r2SCAN+rVV10 predicts that a free-standing (111) film of 4 cation layers cut from brookite (Pbca) TiO2 (indexed on a 9.2 × 5.4 × 5.1 Å cell, with 4 H2O taken up on each face per 74 Å² cell) (remark: this method missed its lab check) has a γ_surf (mean of both faces, relative to the crystal and free H2O at 0 K) of 0.1 J/m² and an adsorption energy per H₂O relative to the bare film (negative if favorable) of -1.331 eV.
r2SCAN+rVV10 predicts that a slab model of the monoclinic Hf₀.₅Zr₀.₅O₂ (011) surface (P21/c, free-standing, 8 cation layers) (3 HF adsorbed on each side of the slab per 38 Å² cell, alternating Hf and Zr cation planes) (remark: not checked against measurements) has a γ_surf (mean of both faces, relative to the crystal and free HF at 0 K) of -0.9 J/m², a ΔE vs. bulk m-phase (P21/c) and free HF at 0 K of -252.4 meV per cation and an adsorption energy per HF relative to the bare film (negative if favorable) of -2.150 eV.